First-principles data

We ran r²SCAN on rutile MgF2 (P42/mnm) (remark: the highest of several in any direction) and found that its ν_LO(Γ) is 628 cm⁻¹.
When Ruddlesden-Popper Sr2TiO4 (I4/mmm) is calculated with revPBE (remark: the highest of several in any direction), the ν_LO(Γ) is 665 cm⁻¹.
When indium monotelluride (Fm-3m) is calculated with vdW-DF2 (remark: the same as its TO mode, since it is a metal in this method), the ν_LO(Γ) is 53.0 cm⁻¹.
We ran r²SCAN on SiP2O7 (Pa-3) (remark: the highest of several) and found that its ν_LO(Γ) is 1346 cm⁻¹.
We ran r²SCAN on chalcopyrite zinc germanium phosphide (I-42d) (remark: the highest of several in any direction) and found that its ν_LO(Γ) is 403 cm⁻¹.
When rock-salt thulium monotelluride (Fm-3m) (4f electrons not frozen in the core) is calculated with RPBE (remark: the same as its TO mode, since it is a metal in this method), the ν_LO(Γ) is 108 cm⁻¹. When TmTe (Fm-3m) is measured, the zone-centre LO phonon is 146 cm⁻¹ (IR reflectivity).
When C12A7 (I-4) is calculated with DFT-LDA (remark: the highest of several in any direction), the ν_LO(Γ) is 938 cm⁻¹.
When 1T-zirconium disulfide (P-3m1) is calculated with RPBE (remark: it relaxed far from the starting structure; the highest of several in any direction), the ν_LO(Γ) is 327 cm⁻¹.